trigonal ZrLi₂F₆ by r2SCAN+rVV10 -> rise of pressure for each kelvin at fixed volume and 300 K by r2SCAN 3.93 MPa/K
KOH·2H₂O in P4mm by r2SCAN+rVV10 -> rise of pressure for each kelvin at fixed volume and 300 K by r2SCAN 3.05 MPa/K